DFT results

aqueous [Ca(C2O4)(OH)(H2O)6]⁻, distorted dodecahedral, singlet, ligand bound by 1 carboxyl O; ligand, in any protonation state: oxalate by ωB97M-V/SMD//B3LYP-D4 with no outer waters -> Wiberg index of the calcium–carboxyl oxygen bond 0.07, WBI(Ca–OH) 0.06, Ca–O_w Wiberg bond index (min) 0.04, max. WBI(Ca–OH2) 0.06